{"compound": "B3PAsSb", "space_group": "Imm2, orthorhombic", "method": "TPSS", "computed lowest direct bandgap [eV]": 0.503}
{"compound": "hexagonal close-packed Zn", "system": "-1.2% biaxial strain in the (0001) plane", "method": "DFT-r2SCAN", "remark": "doubtful", "strain energy [meV/atom]": 3.513}